Calculated properties

Crystal & Case & Theory & Remark & Result \\
\hline
hydroxylated α-Al$_2$O$_3$(0001) (15.3 bridging OH/nm²) & band of the Mo-Cl stretch of Cl bonded to Mo (mixed with the skeletal bend at Mo bonded to three Cl and two O; the higher in wavenumber of 2 such; 2 modes per cell) at the reacting site after the step O-MoCl4* + H2O → O-MoCl3(OH)* + HCl (earlier: MoCl5 binds at O-H and loses Cl as HCl), 1.4 nm² per periodic cell & r²SCAN+rVV10 & the product may have lower forms & d$_{avg}$ of the bonds involved in the stretching mode 2.324 angstrom; longitudinal Cartesian force constant between the bonded atoms 10.4 eV/Å² \\
amorphous In-Ga oxide (In:Ga = 1:5) & O atom (bonded to 2 In and 1 Ga; 2.29 Å from the defect) at interstitial H (charge -1; as H on metal; nearest metals In at 1.8 Å, In at 2.0 Å, Ga at 2.8 Å, Ga at 2.8 Å and In at 3.2 Å) & LAK on r²SCAN geometries & such values missed their lab check; a learned potential made the glass; usually not the lowest form at this charge; includes a lasting rearrangement of the glass & ¹⁷O quadrupolar coupling constant C_Q 5.74 MHz \\
6-layer stack of BN in Ab Bc Ab Bc Ca Ab stacking & sites labeled bottom to top, uppercase for anions and lowercase for cations & optB86b-vdW & not checked against measurements; this method probably binds layers somewhat too strongly & binding energy per interface between layers 25.66 meV Å⁻² \\
amorphous In-Ga-Zn-O (In:Ga:Zn = 4:1:1) & O atom (bonded to 1 In, 1 Ga and 1 Zn; to 1 In, 1 Ga and 2 Zn without the defect; 3.29 Å from the defect) at an O vacancy holding one H (charge +1; as H on metal; the missing O was bonded to 3 In; nearest metals In at 2.1 Å, In at 2.3 Å, In at 2.5 Å, In at 3.1 Å and In at 3.2 Å) & r2SCAN & not checked against measurements; a learned potential made the glass; without the cell's charged background, about 0.2 eV higher per unit of positive charge; with the core hole its sign may differ & initial-state chemical shift of the O 1s binding energy from its mean in the defect-free film 0.40 eV; initial-state contribution to the O 1s binding energy shift, referenced to the same atom with no defect present -0.29 eV \\
hydroxylated ($\bar{1}$11) surface of monoclinic HfO$_2$, with 2.3 terminal and 2.3 bridging OH per square nanometre & ordered monolayer of the silanetriol C4H12O3Si (O-H* + R-Si(OH)3 → O-Si(OH)2R* + H2O, R = butyl) & r²SCAN+rVV10 on rev-vdW-DF2 geometries & this kind of calculation missed its lab check; the silanes aren't cross-linked; at one density or more, protons moved, so the layer isn't quite the equation's product; at one density or more, includes a rearrangement of the surface & more stable of the coverages 2.29 and 4.58 by energy per molecule 2.29 molecules/nm² \\
w-aluminum nitride & $\mathrm{Sc_{Al}}$–$\mathrm{N_{i}}$, charge +1, spin 1, about Cs symmetry, nucleus: Al with 4 N at 1.84 to 1.91 Å, 2.6 Å from the atom with the most spin, mean of 2 alike & HSE06 & - & ²⁷Al nuclear quadrupole coupling constant (NQCC) 13.6 MHz; EFG asymmetry parameter η 0.32; local spin population from Voronoi analysis 0.032 electrons; atomic s spin population ρ$_s$ (PAW sphere) 0.006 electrons; PAW-sphere p spin population of the atom 0.015 electrons; atomic d spin population ρ$_d$ (PAW sphere) 0.010 electrons \\
a free-standing (101) film of 6 cation layers cut from tetragonal (P42/nmc) ZrO2 & indexed on a 3.6 × 3.6 × 5.2 Å cell, with 2 H2O taken up on each face, doped with 1 Si for Zr per 45 Å² cell, dopants in the middle layers & LDA on r²SCAN+rVV10 geometries & not checked against measurements & dissolution energy of SiO2 (α-cristobalite) with formation of monoclinic ZrO$_2$ 0.789 eV per Si \\
the reaction SiH4* → SiH3* + H* on Si-terminated PtSi(011) (axes b < a < c) precovered with 10.1 F per nm² & 1.58 nm² cell & harmonic transition-state theory on optB88-vdW//rev-vdW-DF2 & the same calculation in rev-vdW-DF2 missed its lab check on clean surfaces' barriers; the layer has a lower arrangement that the search missed; the surface itself rearranges; counts from the reactant's rearranged layer; the top may be too high, as its layer is in a higher form than the reactant's; may include a further rebuilding of the surface; the barrier may be too low, as DFT didn't follow the whole path & log10(s$_r$) at 300 °C, with s$_r$ the reactive sticking coefficient without blocking by the layer -10.3 \\
PF$_3$* on Al/Rh-terminated RhAl(110) precovered with 4.0 Al(CH$_3$)/nm² & slab cell with a surface area of 1.01 nm² & rev-vdW-DF2 & - & smallest bond length between P of the adsorbate and Rh of the surface 2.16 angstrom; longest intra-adsorbate F-P bond length 1.60 angstrom \\
amorphous In-Ga-Zn oxide (In:Ga:Zn = 1:3:6) & O atom (bonded to 2 Ga and 1 Zn; 3.31 Å from the defect) at interstitial H (charge -1; as H on metal; nearest metals Zn at 1.6 Å, Zn at 1.7 Å, Zn at 2.8 Å, Zn at 2.8 Å and Ga at 2.9 Å) & HSE06 on r²SCAN geometries & such values missed their lab check; a learned potential made the glass; usually not the lowest form at this charge; includes a lasting rearrangement of the glass; the sign means little, as η is near 1 & ¹⁷O quadrupolar coupling constant C_Q 4.65 MHz \\
surface reaction CH$_3$CH_ads → CH$_3$C_ads + H_ads on HfN(100), Hf/N termination & - & rev-vdW-DF2 & - & d(C–H) at the transition state for the bond being cleaved 1.73 angstrom; rigid-slab imaginary frequency at the first-order saddle point, given as a positive number 815 cm^-1; net Bader charge of the adsorbate at the transition state -0.59 e; ZPE difference between transition state and initial state -0.10 eV \\
N on O's site near the interface of Al2O3 on Al0.25Ga0.75N(0001) & 4.7 Å into the amorphous Al2O3 from interface 1, the Ga face, (0001), of Al0.25Ga0.75N against Al2O3, at a site bonded to 3 Al & r2SCAN & one site in one model; the same calculation in HSE06 missed its lab check & 0/-1 CTL relative to the Al$_{0.25}$Ga$_{0.75}$N VBM 0.83 eV \\
1L AlInTe$_3$ (α-In$_2$Se$_3$ prototype, bottom→top Te-Al-Te-In-Te) & AbCaB phase, octahedral–octahedral, middle anion central, in-plane lattice held at the polar value, zero at the polar form with the fourfold cation beneath & LDA & not checked against measurements; the gap closes away from the polar form, so it's sensitive to the k-mesh & energy relative to the polar phase 114.60 meV per 5-atom cell \\
fluorinated bixbyite-type In$_2$O$_3$(111) with 3.4 F atoms/nm² in bridge sites & reacted acetylacetone (enol) (split into C5H7O2 (on In) and H (on O)), at a coverage of 0.56/nm² & r²SCAN on r²SCAN+rVV10 geometries & other products may be lower & adsorbate-induced VL shift vs. the surface before adsorption -0.59 eV \\
Ni atom dissolved interstitially in amorphous Ni$_{50}$Ta$_{50}$ & largest-void insertion with ionic relaxation, mean of the per-site values & RPBE on r²SCAN geometries & the same calculation in r2SCAN missed its lab check; a learned potential made the glass; other atoms move most in some hops; single hops understate the barrier to diffusion & lowest single-hop migration barrier 1.30 eV \\
regular Si-Si bond with added H and F near the interface of SiO2 on Si(001) (model 2) & at a depth of 1.9 Å in the Si from interface 1 & HSE06 & one site in one model; not checked against measurements & energy to remove the bound H and F as free atoms at constant charge 0 7.05 eV; binding energy (positive if bound) relative to a free H atom and a free F atom (Fermi level at the VBM of Si) 7.05 eV; binding energy (positive if bound) relative to a free H atom and a free F atom (Fermi level at mid-gap of Si) 7.05 eV; binding energy (positive if bound) relative to a free H atom and a free F atom (Fermi level at the CBM of Si) 7.05 eV \\